First-principles data

When IrNi4 in I4/m is calculated with PET-OMat-S (machine-learned potential), the shear modulus (Hill average) is 98.21 GPa, the Young's modulus (Hill average) is 256.6 GPa, the elastic constant C11 is 323.4 GPa, the elastic constant C12 is 158.0 GPa, the elastic constant C13 is 180.5 GPa and the elastic constant C33 is 304.4 GPa.
We ran Stillinger-Weber (force field) on Cd₃Zn₂Te₅ in Imm2 and found that its shear modulus (Hill average) is 20.75 GPa, its Young's modulus (Hill average) is 54.35 GPa, its Poisson's ratio (Hill average) is 0.310, its longitudinal speed of sound in a polycrystal is 3.600 km/s, its transverse speed of sound in a polycrystal is 1.890 km/s and its elastic Debye temperature is 199.0 K.